- extra iridium atom in organosilicate glass (SiCOH) in which every Si bears one methyl group, charge +1, mean over cells: r²SCAN (remark: the glass is a bond-switching model) Bader charge of Ir at the start of migration 0.05 e, total magnetization at the starting point of the migration path 0.0 Bohr magnetons, nearest-neighbor distance of Ir in the initial state of migration 1.58 Å, strain energy of the glass in the initial state of migration 7.61 eV